Simulation summary

Mg on Si's site in alpha-quartz SiO2 (P3221) (charge -1, spin 1/2, about C1 symmetry, nucleus: Mg with 4 O at 1.84 to 2.01 Å, part of the defect, 2.01 Å from the atom with the most spin) was studied in HSE06 (remark: HSE06, which gave the structure, may spread the hole too far; the isotropic part lacks core polarization), where its ²⁵Mg isotropic hyperfine coupling constant equals 2.96 MHz and its axial component b of the ²⁵Mg hyperfine tensor (A∥ = A_iso + 2b) equals -0.21 MHz.

Within HSE06, Mg on Si's site next to O on N's site in beta-Si3N4 (P63/m) (charge 0, spin 1/2, on the N site with 3 Si at a mean 1.74 Å, about C1 symmetry, nucleus: Mg with 3 N at 1.91 to 2.00 Å and 1 O at 1.96 Å, part of the defect, 2.0 Å from the atom with the most spin) (remark: the isotropic part lacks core polarization) is found to have a ²⁵Mg isotropic hyperfine coupling constant of 3.12 MHz and an axial component b of the ²⁵Mg hyperfine tensor (A∥ = A_iso + 2b) of -0.17 MHz.

Within DD-PBE0 on HSE06 geometries, the Mg-vacancy pair (MgAl–VO) in sapphire (aluminum(III) oxide) (charge 0, spin 1/2, about C1 symmetry, nucleus: Mg with 5 O at 1.94 to 2.08 Å, part of the defect, 3.28 Å from the atom with the most spin) (remark: the isotropic part lacks core polarization) is found to have a ²⁵Mg isotropic hyperfine coupling constant of -21.3 MHz and an axial component b of the ²⁵Mg hyperfine tensor (A∥ = A_iso + 2b) of -2.17 MHz.

Within r2SCAN on HSE06 geometries, interstitial H next to interstitial H in MgO (Fm-3m) (charge -1, spin 1/2, about D2h symmetry, nucleus: Mg with 6 O at 2.05 to 2.12 Å, 3.88 Å from the atom with the most spin, mean of 4 alike) (remark: this charge is never the stable one; the isotropic part lacks core polarization) is found to have a ²⁵Mg isotropic hyperfine coupling constant of -0.54 MHz and an axial component b of the ²⁵Mg hyperfine tensor (A∥ = A_iso + 2b) of -0.10 MHz.

Substitutional Mg (MgSi) in diamond cubic elemental silicon (charge 0, spin 1, about C3v symmetry, nucleus: Mg with 4 Si at 2.49 to 2.61 Å, part of the defect, 2.58 Å from the atom with the most spin) was studied in DD-PBE0 on HSE06 geometries (remark: the isotropic part lacks core polarization), where its ²⁵Mg isotropic hyperfine coupling constant equals 2.60 MHz and its axial component b of the ²⁵Mg hyperfine tensor (A∥ = A_iso + 2b) equals 1.41 MHz.

The Mg-H pair (Mg_Hf–H_i) in m-hafnium(IV) oxide (charge 0, spin 1/2, about C1 symmetry, nucleus: Mg with 6 O at 2.04 to 2.31 Å and 1 H at 2.09 Å, part of the defect, 2.56 Å from the atom with the most spin) was studied in PBEsol on HSE06 geometries (remark: this charge is never the stable one; the isotropic part lacks core polarization), where its ²⁵Mg isotropic hyperfine coupling constant equals 1.21 MHz and its axial component b of the ²⁵Mg hyperfine tensor (A∥ = A_iso + 2b) equals -0.19 MHz.

Within DD-PBE0 on HSE06 geometries, substitutional Mg (MgC) in carbon (C) (Fd-3m, no. 227) (charge +1, spin 3/2, about Td symmetry, nucleus: Mg with 12 C at 1.87 to 2.56 Å, part of the defect, 1.87 Å from the atom with the most spin) (remark: the isotropic part lacks core polarization) is found to have a ²⁵Mg isotropic hyperfine coupling constant of 11.9 MHz and an axial component b of the ²⁵Mg hyperfine tensor (A∥ = A_iso + 2b) of 0.00 MHz.

Mg on Zn's site next to interstitial O in InGaZnO4 (P2/m) (Ga and Zn ordered in rows, charge +1, spin 1/2, about Cs symmetry, nucleus: Mg with 6 O at 1.97 to 2.13 Å, part of the defect, 2.12 Å from the atom with the most spin) was studied in PBEsol on HSE06 geometries (remark: the isotropic part lacks core polarization), where its ²⁵Mg isotropic hyperfine coupling constant equals 2.00 MHz and its axial component b of the ²⁵Mg hyperfine tensor (A∥ = A_iso + 2b) equals -0.23 MHz.